Simulation summary

## BH2 adsorbed on Mo(111)
rev-vdW-DF2 results
shortest interfacial B–Mo bond, adsorbate B to surface Mo: 2.32 Å
shortest interfacial H–Mo bond, adsorbate H to surface Mo: 1.97 Å
B-H bond length of the adsorbed species: 1.28 Å